{"compound": "BiSb5Te9", "space_group": "Cm", "system": "sheet, 2 layers", "method": "r²SCAN+D3(BJ)-ATM", "E_vac − E_VBM [eV]": 4.94}
{"compound": "Y2TiAlN4", "space_group": "P-42m", "method": "PET-MAD-S 1.6 (machine-learned potential)", "heat of formation [eV/atom]": -1.56}